First-principles data

PET-OMAD-S (machine-learned potential) run on orthorhombic Al5As4Sb [Imm2] finished: lowest Γ-point phonon frequency excluding acoustic modes (imaginary reported as negative) = 61.40 cm⁻¹, Tr(κL)/3 at room temperature = 32.63 W/mK, mean phonon thermal conductivity κph at room temperature, excluding phonon-isotope scattering = 32.89 W/mK